First-principles data

amorphous Al$_2$O$_3$ with a surface OH density of 7.2 nm⁻², surface Al atom (bonded to 4 O, and to Cl of the adsorbate; 1.5 Å below the adsorbate-free surface's top heavy atom) beside reacted HCl (split into Cl (on Al) and H (on O)), coverage 0.90 per nm²; r2SCAN on r2SCAN+rVV10 geometries (remark: one small patch, and a learned potential made the glass; the surface is metastable, as it has a lower form; other products may be lower); ground-state Bader charge of Al 2.48 e; atoms-in-molecules (AIM) charge on Al with the core vacancy present and its charge counted 2.86 e